{"compound": "Hf5TiFe4", "space_group": "P4/mmm", "method": "r²SCAN", "magnetization [T]": 0.023, "degree of spin polarisation at the Fermi energy [%]": -10}
{"compound": "CePaN2Se", "space_group": "Cm", "method": "r²SCAN", "magnetization [T]": 0.12}
{"compound": "Sr3Mn2WO9", "space_group": "C2/c", "method": "r2SCAN+U", "magnetization [T]": 0.51, "degree of spin polarisation at the Fermi energy [%]": 100}
{"compound": "CoRhTaO6", "space_group": "P42nm", "method": "r2SCAN+U", "magnetization [T]": 0.13, "degree of spin polarisation at the Fermi energy [%]": -100}
{"compound": "TlTi2Cl8", "space_group": "P-1", "method": "r2SCAN+U+rVV10", "magnetization [T]": 0.038, "degree of spin polarisation at the Fermi energy [%]": 100}
{"compound": "K2NpSnCl8", "space_group": "P2/m", "method": "r2SCAN+rVV10", "magnetization [T]": 0.091}
{"compound": "Ti3VMn2", "space_group": "P4/mmm", "method": "r²SCAN", "magnetization [T]": 0.33, "degree of spin polarisation at the Fermi energy [%]": -51}
{"compound": "CoV3O8", "space_group": "P1", "method": "r2SCAN+U", "magnetization [T]": 0.084}
{"compound": "InW2O2F6", "space_group": "Cm", "method": "r2SCAN+U", "magnetization [T]": 0.21, "degree of spin polarisation at the Fermi energy [%]": 100}
{"compound": "K2Cu3RhF12", "space_group": "P-1", "method": "r2SCAN+U", "magnetization [T]": 0.088}
{"compound": "spinel FeCr2S4", "space_group": "Fd-3m", "experimental value": "saturation moment per atom = 0.214 μB (spinel)", "method": "r²SCAN", "magnetization [T]": 0.19}